alpha-cristobalite SiO₂(101) with 4.9 surface NH₂ sites/nm², reaction N-H* + MoOCl4 → N-MoOCl3* + HCl, 1.63 nm² supercell, gas pressure 10 Pa; transition-state theory on optB88-vdW//r2SCAN+rVV10 (remark: r2SCAN+rVV10 missed its lab check on sticking probabilities; the adsorbed by-product has given its proton to another atom; the slab has a lower form; the surface is metastable, as it has a lower form); log10 of the net rate per site in s⁻¹, ignoring competing reactions (150 °C) 3.5; log10 of the net rate per site in s⁻¹, ignoring competing reactions (250 °C) 3.3; log10 of the net rate per site in s⁻¹, ignoring competing reactions (350 °C) 2.6; log10 of the net rate per site in s⁻¹, ignoring competing reactions (450 °C) 2.0
Ru(0001) (clean surface), reaction [C7H5O2]* + Ru(EtCp)2 → EtCp* + [C7H5O2]Ru(EtCp)* (Ru(EtCp)2 = bis(ethylcyclopentadienyl)ruthenium) at a full inhibitor layer of benzoic acid (bound by PhCOOH → C7H5O2* + ½ H2; 1.9 per nm²), 1.57 nm² supercell, gas pressure 10 Pa; transition-state theory on optB88-vdW//r2SCAN+rVV10 (remark: not checked against measurements; from a constrained structure, not a true saddle; its electronic state is in doubt; the final products' energy is unknown; with estimated vibrations); log10 of the net rate per site in s⁻¹, ignoring competing reactions (150 °C) -39.0; log10 of the net rate per site in s⁻¹, ignoring competing reactions (250 °C) -31.8; log10 of the net rate per site in s⁻¹, ignoring competing reactions (350 °C) -26.9
Cu(111) (clean surface), reaction [C5H7O2]* + Ru(PhEt)(Et-chd) → [C5H7O2]Ru(PhEt)* + Et-chd (Ru(PhEt)(Et-chd) = (1-ethyl-1,4-cyclohexadiene)(ethylbenzene)ruthenium) at a full inhibitor layer of acetylacetone (enol) (bound by Hacac → C5H7O2* + ½ H2; 2.7 per nm²), less one molecule per cell,, 1.48 nm² supercell, gas pressure 10 Pa; transition-state theory on optB88-vdW//r2SCAN+rVV10 (remark: not checked against measurements; from a constrained structure, not a true saddle; the constraint may raise the top; the true top may be higher; with estimated vibrations); log10 of the net rate per site in s⁻¹, ignoring competing reactions (150 °C) -2.9; log10 of the net rate per site in s⁻¹, ignoring competing reactions (250 °C) -2.0; log10 of the net rate per site in s⁻¹, ignoring competing reactions (350 °C) -1.5
hydroxylated wurtzite ZnO(0001), with 5.6 bridging OH per nm², reaction [C6H6N]* + MoO2Cl2 → Cl* + [C6H6N]MoO2Cl at a full inhibitor layer of aniline (bound by aniline + OH* → C6H6N* + H2O; 4.9 per nm²), less one molecule per cell,, 1.44 nm² cell, gas at 10 Pa; transition-state theory on HSE06-D3(BJ)//r2SCAN+rVV10 (remark: not checked against measurements; an unconfirmed saddle; the polar slab has an unscreened field; with estimated vibrations); log10 of the net rate per site in s⁻¹, ignoring competing reactions (250 °C) 4.0; log10 of the net rate per site in s⁻¹, ignoring competing reactions (400 °C) 3.2; log10 of the net rate per site in s⁻¹, ignoring competing reactions (550 °C) 2.4
amorphous Al₂O₃ with 7.2 OH/nm², reaction MoCl5 → MoCl4* + Cl* at a full inhibitor layer of (dimethylamino)dimethyl(3,3,3-trifluoropropyl)silane (bound by SiMe2(C2H4CF3)(NMe2) + H* → SiC5H10F3* + C2H7N; 1.8 per nm²), 1.11 nm² supercell, gas pressure 10 Pa; transition-state theory on optB88-vdW//r2SCAN+rVV10 (remark: not checked against measurements; a product has no bond to the surface, and might desorb; a surface atom is drawn up, over an unknown barrier; an unconfirmed saddle; one patch of a glass that a learned potential made; other bonds change too; the product can fall back, so it assumes a further step that takes 1 s; the slab has a lower form; with estimated vibrations); log10 of the net rate per site in s⁻¹, ignoring competing reactions (250 °C) -3.0; log10 of the net rate per site in s⁻¹, ignoring competing reactions (400 °C) -3.4; log10 of the net rate per site in s⁻¹, ignoring competing reactions (550 °C) -5.1
W(110), with half a layer of O in threefold hollows (2×1), reaction HfCl4 → HfCl3* + Cl* at a full inhibitor layer of (dimethylamino)trimethylsilane (bound by SiMe3(NMe2) → SiC3H9* + C2H6N*; 1.2 per nm²), less one molecule per cell,, 1.70 nm² cell, gas at 10 Pa; transition-state theory on optB88-vdW//r2SCAN+rVV10 (remark: not checked against measurements; the product can fall back, so it assumes a further step that takes 1 s; with estimated vibrations); log10 of the net rate per site in s⁻¹, ignoring competing reactions (150 °C) -0.3; log10 of the net rate per site in s⁻¹, ignoring competing reactions (250 °C) -0.3; log10 of the net rate per site in s⁻¹, ignoring competing reactions (350 °C) -0.2
amorphous HfO2 with 6.7 OH per nm², reaction [C5H7O2]* + Hf(MeCp)2Me2 → Me* + [C5H7O2]Hf(MeCp)2Me* (Hf(MeCp)2Me2 = dimethylbis(methylcyclopentadienyl)hafnium) at a full inhibitor layer of acetylacetone (enol) (bound by Hacac + OH* → C5H7O2* + H2O; 3.3 per nm²), less one molecule per cell,, 1.19 nm² cell, gas at 10 Pa; transition-state theory on r2SCAN+rVV10 (remark: not checked against measurements; an unconfirmed saddle; one patch of a glass that a learned potential made; the product can fall back, so it assumes a further step that takes 1 s; with estimated vibrations); log10 of the net rate per site in s⁻¹, ignoring competing reactions (150 °C) -21.5; log10 of the net rate per site in s⁻¹, ignoring competing reactions (250 °C) -20.4; log10 of the net rate per site in s⁻¹, ignoring competing reactions (350 °C) -19.7
bare TiN(100), reaction AlHMe2 → C2H6Al* + H* (by C-H scission, on the surface's metal atoms; AlHMe2 = hydridodimethylaluminium) at a full inhibitor layer of butanethiol (bound by BuSH → C4H9S* + ½ H2; 5.6 per nm²), less one molecule per cell,, 1.78 nm² cell, gas at 10 Pa; transition-state theory on r2SCAN+rVV10 (remark: not checked against measurements; assumes that the H is carried off; from a constrained structure, not a true saddle; other bonds change too; the inhibitors move aside, over an unknown barrier; the reference layer relaxed to a lower form; with estimated vibrations); log10 of the net rate per site in s⁻¹, ignoring competing reactions (150 °C) -3.9; log10 of the net rate per site in s⁻¹, ignoring competing reactions (250 °C) -3.6; log10 of the net rate per site in s⁻¹, ignoring competing reactions (350 °C) -3.4
hydroxylated (0001) surface of hexagonal La₂O₃ with 10.0 OH groups per nm², reaction O-H* + Ru(EtCp)2 → O-Ru(EtCp)* + EtCpH (Ru(EtCp)2 = bis(ethylcyclopentadienyl)ruthenium) at a full inhibitor layer of aniline (bound by aniline + OH* → C6H6N* + H2O; 3.3 per nm²), 1.20 nm² supercell, gas pressure 10 Pa; transition-state theory on HSE06-D3(BJ)//r2SCAN+rVV10 (remark: not checked against measurements; from a constrained structure, not a true saddle; the final products' energy is unknown; the slab has a lower form; the surface has many forms, and lower ones may exist; with estimated vibrations); log10 of the net rate per site in s⁻¹, ignoring competing reactions (150 °C) -61.8; log10 of the net rate per site in s⁻¹, ignoring competing reactions (250 °C) -50.3; log10 of the net rate per site in s⁻¹, ignoring competing reactions (350 °C) -42.5
amorphous WO3 with 4.1 OH per nm² (a model of tungsten's native oxide), carrying the product of O-H* + Ru(dmbd)(CO)3 → O-Ru(CO)3(dmbd·H)*, reaction Ru(CO)3(dmbd·H)* + H2 → RuH(CO)3(dmbd·H)* + H* (with that H on an atom that held the fragment), 1.46 nm² supercell, gas pressure 10 Pa; transition-state theory on rev-vdW-DF2//r2SCAN+rVV10 (remark: not checked against measurements; a by-product's leaving isn't counted; a product has no bond to the surface, and might desorb; an unconfirmed saddle; one patch of a glass that a learned potential made; other bonds change too; the product can fall back, so it assumes a further step that takes 1 s; with estimated vibrations); log10 of the net rate per site in s⁻¹, ignoring competing reactions (150 °C) -10.5; log10 of the net rate per site in s⁻¹, ignoring competing reactions (250 °C) -10.0; log10 of the net rate per site in s⁻¹, ignoring competing reactions (350 °C) -10.0; log10 of the net rate per site in s⁻¹, ignoring competing reactions (450 °C) -10.0
Mo(110) (clean surface), reaction AlCl3 → AlCl* + Cl* + Cl* at a full inhibitor layer of butanethiol (bound by BuSH → C4H9S* + ½ H2; 5.9 per nm²), 1.54 nm² supercell, gas pressure 10 Pa; transition-state theory on r2SCAN+rVV10 (remark: not checked against measurements; from a constrained structure, not a true saddle; the inhibitors move aside, over an unknown barrier; the product can fall back, so it assumes a further step that takes 1 s; the top may be a constrained point on the way into the layer; with estimated vibrations); log10 of the net rate per site in s⁻¹, ignoring competing reactions (150 °C) -19.6; log10 of the net rate per site in s⁻¹, ignoring competing reactions (250 °C) -15.9; log10 of the net rate per site in s⁻¹, ignoring competing reactions (350 °C) -15.0
hydrogen-terminated silicon (110) surface with one H atom on each topmost Si, reaction MoCl5 → MoCl4* + Cl* (opening one of the surface's Si-Si bonds), 1.25 nm² supercell, gas pressure 10 Pa; transition-state theory on HSE06-D3(BJ)//r2SCAN+rVV10 (remark: r2SCAN+rVV10 missed its lab check on sticking probabilities; a higher saddle may lie on the way; a spin crossing wasn't calculated; its electronic state is in doubt; other bonds change too; the product can fall back, so it assumes a further step that takes 1 s; with estimated vibrations); log10 of the net rate per site in s⁻¹, ignoring competing reactions (150 °C) -10.8; log10 of the net rate per site in s⁻¹, ignoring competing reactions (250 °C) -11.4; log10 of the net rate per site in s⁻¹, ignoring competing reactions (350 °C) -11.7; log10 of the net rate per site in s⁻¹, ignoring competing reactions (450 °C) -12.0
H-terminated 4H-SiC(0001) (one H per surface Si atom), reaction Si-H* + Hf(MeCp)2Me(OMe) → Si-Me* + HfH(MeCp)2(OMe) (Hf(MeCp)2Me(OMe) = methoxo(methyl)bis(methylcyclopentadienyl)hafnium), 0.98 nm² supercell, gas pressure 10 Pa; transition-state theory on rev-vdW-DF2//r2SCAN+rVV10 (remark: this method missed its lab check on sticking probabilities; a lower path may exist; on the hexagonally stacked one of this polytype's two terraces; with estimated vibrations); log10 of the net rate per site in s⁻¹, ignoring competing reactions (150 °C) -28.1; log10 of the net rate per site in s⁻¹, ignoring competing reactions (250 °C) -23.5; log10 of the net rate per site in s⁻¹, ignoring competing reactions (350 °C) -20.4; log10 of the net rate per site in s⁻¹, ignoring competing reactions (450 °C) -18.2